Calculated properties

[HSE06 ΔSCF on r2SCAN+rVV10 geometries] amorphous SiO2 with 4.1 F per nm², surface Si atom (bonded to 4 O; 2.1 Å below the surface's top heavy atom; one of 2 alike) (remark: its lab check passed, but had no case like this; one small patch, and a learned potential made the glass; the surface is metastable, as it has a lower form): binding energy Eb of the silicon 2p3/2 level with respect to the vacuum level on a scale anchored to one measured peak = 109.70 eV, Si 2p3/2 binding energy shift relative to the substrate peak = 0.13 eV